Calculated properties

At the HSE06 level, Be on Ga's site next to a vacancy of Ga in wurtzite GaN (P63mc) (charge -1, spin 3/2, about C1 symmetry, nucleus: Ga with 4 N at 1.93 to 1.95 Å, 3.93 Å from the atom with the most spin) (remark: the isotropic part lacks core polarization) shows a gallium-69 contact hyperfine constant of -32.2 MHz and a ⁶⁹Ga anisotropic hyperfine parameter b (A∥ = a + 2b) of 0.95 MHz.